First-principles data

compound & symmetry & case & theory & total energy per atom referenced to zero strain [meV atom⁻¹] & mean in-plane stress σ_∥ (positive = tensile) [GPa] \\
\hline
HfTiVTa2C5 & Pm & (001) biaxial strain, ε_∥ = +2.4%, ε_⊥ = 0 & MACE-MPA-0 (machine-learned potential) & 26.10 & 15.23 \\